DFT results

hexagonal ordered Rb₃P₀.₅As₀.₅(112̄0) slab (P6̄m2), 9.2 Å film by PBE => mean nearest-neighbour distance 3.448 angstrom, film thickness t from the outermost nuclear positions 7.023 angstrom, shortest interatomic distance 3.386 angstrom